First-principles data

compound, symmetry, case, functional, remark, result
beta-Ga2O3, C2/m, "substitutional rhodium impurity at the gallium site (Rh_Ga), charge +1, spin 1/2, on the Ga site with 6 O at a mean 2.00 Å, about Cs symmetry, nucleus: Ga with 4 O at 1.82 to 1.90 Å, 3.34 Å from the atom with the most spin", HSE, the isotropic part lacks core polarization, ⁶⁹Ga principal hyperfine coupling constant (smallest in magnitude) 13.2 MHz; ⁶⁹Ga principal hyperfine coupling constant (second largest in magnitude) 13.5 MHz; ⁶⁹Ga principal hyperfine coupling constant (largest in magnitude) 21.6 MHz
neutral Si–O bond hydrolysis in Si(OSiH3)(OH)2–OH (SiO2 cluster model) in water, -, "associative pathway in pure water, 3 extra explicit H2O", LC-ωPBE-D3(BJ)/SMD//B3LYP-D4, "this method missed its lab check; in ωB97M-V/SMD it lies below a neighboring minimum, so is no barrier from that side", "TS2 free energy vs. free reactants (2 H transfers, 25 °C) 79.4 kJ/mol; ΔG(separated reactants → TS3) at 25 °C with 2 H transfers in TS3 81.1 kJ/mol"
gas-phase reaction Mo(MeCp)(CO)(NO) + SiF(OH)(OSiH3)2 → MoH(OSiF(OSiH3)2)(MeCp)(CO)(NO), -, second reactant: a molecular model of a silanol beside a fluoride; surface modeled: silica, r²SCAN-D4//ωB97X-D3(BJ), not checked against measurements; the path may end in a higher isomer of the product, ΔH of reaction at 298 K -139.4 kJ/mol
gaseous Ir(CH3N(CH3)NH)(CO)2, -, -, ωB97X-D3(BJ), -, molecular dipole moment 4.91 D
2H-AlN, -, "silicon–zirconium complex (Si_Al–Zr_Al), charge 0, spin 1, about C1 symmetry, nucleus: N with 1 Si at 1.71 Å, 2 Al at 1.86 to 1.92 Å and 1 Zr at 2.18 Å, 2.18 Å from the atom with the most spin", PBEsol on HSE06 geometries, "the sign means little, as η is near 1", CQ(¹⁴N) -0.99 MHz
α-cristobalite SiO2(101) with 4.9 single silanols per nm², -, "reaction O-Si(OEt)3* + N2H4 → O-Si(OEt)2(NHNH2)* + EtOH (co-reactant's ligand exchange; following O-H* + Si(OEt)4 → O-Si(OEt)3* + EtOH; the grafted Si is bonded to one O of the surface), 1.63 nm² cell", transition-state theory on RPBE//r²SCAN+rVV10, r2SCAN+rVV10 missed its lab check on barriers; a higher saddle may lie on the way, log10 of the pseudo-first-order rate constant (s⁻¹) for reaction of a free site with the gas at 1 Torr and 100 °C -15.0; log10 of the pseudo-first-order rate constant (s⁻¹) for reaction of a free site with the gas at 1 Torr and 200 °C -11.7; log10 of the pseudo-first-order rate constant (s⁻¹) for reaction of a free site with the gas at 1 Torr and 300 °C -9.6; log10 of the pseudo-first-order rate constant (s⁻¹) for reaction of a free site with the gas at 1 Torr and 400 °C -8.1; base-10 logarithm of the forward reaction rate constant (s⁻¹) from the adsorbed complex at 100 °C -6.6; base-10 logarithm of the forward reaction rate constant (s⁻¹) from the adsorbed complex at 200 °C -2.8
amorphous indium-gallium oxide (1:2 In:Ga), -, "O atom (bonded to 1 In and 2 Ga; 3.64 Å from the defect) at interstitial H (charge +1; as a hydroxyl; nearest metals Ga at 2.3 Å, In at 2.4 Å, In at 2.6 Å, Ga at 2.7 Å and In at 2.9 Å)", LAK on r²SCAN geometries, "such values missed their lab check; a learned potential made the glass; the sign means little, as η is near 1", ¹⁷O NMR quadrupolar coupling parameter C_Q 4.22 MHz
initially clean Nb(110) after adsorption of 6.5 H atoms per nm², -, surface area of 0.92 nm² per cell, r²SCAN+rVV10, from a provisional projection, "ICOHP_avg,before of retained Nb–Nb back bonds for surface Nb that ends up bonded to 2 added H -2.13 eV; mean ICOHP per intact Nb–Nb back bond in the modified surface, surface Nb carrying 2 added H -1.92 eV"
Ni2Si, Pnma, "substitutional magnesium impurity at the nickel site (Mg_Ni), most stable of the symmetry-inequivalent sites", RPBE on r²SCAN geometries, not checked against measurements, solution energy of Mg relative to bulk Mg and bulk Ni 1.12 eV
"SiCl(CH3)3 + SiF2 → CH3SiCl(CH3)SiF2CH3 (insertion, gas phase)", -, -, PBE0-D3(BJ)//ωB97X-D3(BJ), -, ΔH of reaction at 298 K -143.5 kJ/mol
zircon-type HfSiO4, -, "aluminum–silicon complex (Al_Si–Si_Hf), C1 geometry, q = -2", r²SCAN, -, mean separation of the defect's aluminum atom from 4 neighbouring oxygen atoms 1.731 Å; net spin magnetic moment 1 Bohr magnetons
oxygen interstitial near the heterointerface of an amorphous SiO2 film on amorphous InGaZnO4, -, "interface #1, 4.7 Å into a-InGaZnO4, bonds: In ×1, O ×1, Zn ×1 for charge +2 and Ga ×1, In ×1, Zn ×1 for charge -2", r²SCAN, one site in one model; shallow levels aren't counted; its depth differs with its charge, equilibrium trap charge state with EF at Ev of a-InGaZnO4 2 e; defect charge state with the Fermi level at the conduction band edge of amorphous InGaZnO4 -2 e
"hydroxylated wurtzite ZnO(0001), with 5.6 bridging OH per nm²", -, "surface Zn atom (bonded to 4 O; 1.3 Å below the adsorbate-free surface's top heavy atom; Zn-O 1.98 to 2.10 Å) beside the adsorbed product of the step OH* + AcOH → OAc* + H2O, coverage 0.92 per nm²", PBEsol ΔSCF on r²SCAN+rVV10 geometries, the slab has an unscreened polarization field; the slab's own field lowers the top's lines by roughly 0.2 eV against the substrate's; the product may have lower forms, zinc 2p3/2 core-electron binding energy shift (ΔCEBE) from the same level in the substrate 0.66 eV
gas-phase dissociation SbH(tBu)2 → SbH(tBu) + tBu, -, -, ωB97M-V//ωB97X-D3(BJ), not checked against measurements, dissociation energy at 0 K 2.02 eV
4H-SiC, -, "substitutional yttrium impurity at the silicon site (Y_Si), 4H, site Si_k, charge 0, 2S = 1, n_def = 1 × 10²⁰ cm⁻³, directional avg.", HSE06 (partly with r²SCAN force constants) + T-matrix and Boltzmann transport, "the same calculation in r2SCAN missed its lab check; leaves out scattering by the defect's spin or reorientation; rough, as its electronic state depends on the k-points", κ_lat at 300 K with the defects modeled as pure mass disorder 212 W/(m·K); lattice thermal conductivity at 300 K with defect scattering from force-constant changes only 176 W/(m·K)
clean Au(111) surface, -, "C atom (in C2H6Al; bonded to 3 H and Al; one of 2 alike) of the adsorbed product of the step AlMe3 → AlMe2* + Me*, θ = 0.86 nm⁻²", r²SCAN ΔSCF on r²SCAN+rVV10 geometries, "its lab check passed, but had no case like this; the real surface's full reconstruction is left out; the product may have lower forms", "C 1s binding energy (referenced to the Fermi level, calibrated to one measured line) 282.75 eV"
intermediate of the gas-phase ligand exchange Si(OCH3)4 + SiH3N(CH3)2 → Si(N(CH3)2)(OCH3)3 + SiH3OCH3, -, "singlet, with both the reactant and the product bonds", r²SCAN-D4//ωB97X-D3(BJ), not checked against measurements, "H(298 K) − ΣH(free reactants, 298 K) 29.7 kJ/mol"
gaseous NbF5(py), -, name: pentafluoro(pyridine)niobium, ωB97X-D3(BJ), -, largest ∠F–Nb–N 180 deg
amorphous indium-zinc oxide (1:2 In:Zn), -, "In atom (bonded to 4 O; to 6 O without the defect; 2.66 Å from the defect) at an O vacancy with two H 4.3 Å away (charge 0; as two H on metals; the missing O was bonded to 4 In; the metals nearest to the vacant site are In at 2.2 Å, In at 2.7 Å, In at 2.7 Å, In at 2.9 Å and Zn at 3.0 Å)", r²SCAN, not checked against measurements; a learned potential made the glass; includes a lasting rearrangement of the glass; with the core hole its sign may differ, initial-state In 1s binding energy relative to the average for indium in the defect-free film 0.35 eV; initial-state chemical shift of the In 1s XPS binding energy from the same atom's defect-free value 0.32 eV
RuO2, P4_2/mnm, "cleavage along the (110) plane, rutile structure, cleaved between atomic layers 0.70 Å apart, both surfaces O-terminated", r²SCAN, "alternating moments, which are left out, would lower it", rigid decohesion energy at an opening of 0.15 Å 0.203 J/m2; rigid decohesion energy at an opening of 0.3 Å 0.623 J/m2; rigid decohesion energy at an opening of 0.36 Å 0.811 J/m2; rigid decohesion energy at an opening of 0.45 Å 1.090 J/m2; rigid decohesion energy at an opening of 0.6 Å 1.525 J/m2; rigid decohesion energy at an opening of 0.8 Å 2.009 J/m2
amorphous indium-gallium oxide (1:1 In:Ga), -, "O atom (neighbours Ga at 1.88 Å (which has 5 O), Ga at 1.92 Å (3 O), In at 2.08 Å (5 O); 3.23 Å from the defect) at an O vacancy with one H 3.2 Å away (charge -1; as H on metal; the missing O was bonded to 1 In and 2 Ga; the metals nearest to the vacant site are In at 1.7 Å, Ga at 1.7 Å, Ga at 2.2 Å, Ga at 2.6 Å and Ga at 3.5 Å)", r²SCAN, "such values missed their lab check; a learned potential made the glass; metals trap two of the electrons, and in HSE06 such forms are almost never as stable as charge +1; includes a lasting rearrangement of the glass", ¹⁷O NMR quadrupolar coupling parameter C_Q 4.57 MHz; EFG asymmetry parameter η 0.43
pristine (-111) facet of monoclinic-phase HfO2, -, "ordered monolayer of the carboxylic acid C7HF5O2 (R-COOH → RCOO* + H*, R = pentafluorophenyl, H* on a surface anion), 1-molecule cell, 2.29 molecules/nm²", rev-vdW-DF2, -, "average number of bonds to the surface 2 per molecule; avg. bond length, adsorbate O to substrate Hf 2.21 Å"
a single Ta adatom at an A step (with a square microfacet) of Os(0001), -, -, r²SCAN+rVV10, -, "step attachment energy at the ascending step edge, relative to the terrace (negative if bound to the step) -1.653 eV"
gaseous Ga(allyl)Me2, -, name: (allyl)dimethylgallium, binary-encounter-Bethe (BEB) theory on G0W0 levels//ωB97X-D3(BJ), not checked against measurements, ionization rate constant Kiz for Maxwellian electrons at Te = 2 eV 5.7e-16 m³/s; ionization rate constant Kiz for Maxwellian electrons at Te = 3 eV 4.2e-15 m³/s; ionization rate constant Kiz for Maxwellian electrons at Te = 5 eV 2.6e-14 m³/s; ionization rate constant Kiz for Maxwellian electrons at Te = 10 eV 1.3e-13 m³/s
zinc-blende GaAs, F-43m, "titanium at an interstitial site (Ti_i), total magnetic moment 2 μB for q = +2 and 3 μB for q = +1", DD-r²SCAN, "from an extrapolated curve; such barriers missed their lab check, and real ones can be far lower", "classical activation energy for hole capture at charge +1, from the CC diagram 0.36 eV"
Co, Fm-3m, "freestanding (100) thin film (t = 2.94 nm), at 300 K, for charge transport in the [011] direction in a slab of 17 atomic planes", r²SCAN on rescaled PBEsol geometries, not checked against measurements; a lower magnetic state may have been missed, width-normalised Sharvin conductance GSh/W 47.6 G₀/nm; specific ballistic conductance Gb/A 1.23 ×10¹⁵ S/m²; ratio of ballistic conductance per cross-sectional area to that of the bulk 0.950; (σ/τ)/(σ/τ)_bulk at equal constant τ 0.905; majority-spin fraction of the ballistic conductance 46 %
amorphous In-Ga-Zn oxide (In:Ga:Zn = 1:3:6), -, "O atom (bonded to 4 Zn; 3.51 Å from the defect) at an O vacancy holding one H (charge -1; as H on metal; the missing O was bonded to 1 Ga and 3 Zn; nearest metals Zn at 1.5 Å, Ga at 1.7 Å, Zn at 2.0 Å, Zn at 2.3 Å and Ga at 3.5 Å)", r²SCAN, "not checked against measurements; a learned potential made the glass; metals trap two of the electrons, and in HSE06 such forms are almost never as stable as charge +1; without the cell's charged background, about 0.2 eV higher per unit of positive charge; with the core hole its sign may differ", initial-state O 1s binding energy relative to the average for oxygen in the defect-free film 0.22 eV; initial-state chemical shift of the O 1s XPS binding energy from the same atom's defect-free value 0.01 eV
amorphous In-Ga-Zn-O (In:Ga:Zn = 10:1:1), -, "O atom (bonded to 2 In, 1 Ga and 1 Zn; 3.49 Å from the defect) at an O vacancy holding one H (charge +1; as H on metal; the missing O was bonded to 2 In and 1 Ga; nearest metals In at 1.8 Å, In at 2.2 Å, Ga at 2.8 Å, In at 3.2 Å and In at 3.6 Å)", LAK on r²SCAN geometries, such values missed their lab check; a learned potential made the glass, ¹⁷O NMR quadrupolar coupling parameter C_Q 3.60 MHz
the aqueous equilibrium [Ce(C5H7O2)(H2O)6]²⁺ + C5H7O2⁻ ⇌ [Ce(C5H7O2)2(H2O)4]⁺ + 2 H2O, -, "ligand, in any protonation state: acetylacetonate", ωB97M-V/SMD//B3LYP-D4 with 12 explicit outer waters, this method missed its lab check; the method's mean absolute error on like measurements is 2.5 log units, log10 K_assoc at T = 25 °C 9.0; standard-state reaction Gibbs free energy (25 °C) -51.7 kJ/mol
amorphous gallium-zinc oxide (2:1 Ga:Zn), -, "Zn atom (bonded to 4 O; 3.36 Å from the defect) at an O vacancy with one H 3.4 Å away (charge +1; as H on metal; the missing O was bonded to 2 Ga and 1 Zn; the metals nearest to the vacant site are Ga at 1.7 Å, Ga at 2.0 Å, Zn at 2.1 Å, Ga at 3.3 Å and Zn at 3.4 Å)", LAK on r²SCAN geometries, such values missed their lab check; a learned potential made the glass, C_Q (e²qQ/h) of ⁶⁷Zn -26.7 MHz
silicon diffusion along the CSL heterointerface of Rh(111) and β-phase Si3N4(0001), -, "near-coincidence 25:3 cell, rotated through 30°, Si3N4 layer under 2% and 2% in-plane strain", r²SCAN, this method missed its lab check; an idealized interface, "E(substitutional Si) − E(most stable Si state there) 0.00 eV; relative energy of the substitutional Si–vacancy pair on Rh sites, referenced to the most stable Si state there 0.95 eV; excess energy of interstitial or interstitialcy Si over the most favorable Si state there 0.90 eV"
IrO2, P4_2/mnm, "rutile-type structure, shear on (010) along [001], other stresses relaxed", r²SCAN, "not checked against measurements; another distortion may set in much earlier; run without spin, though a magnetic state lies lower at the highest stress; the crystal gives way abruptly", shear strain (engineering) at peak stress 42 %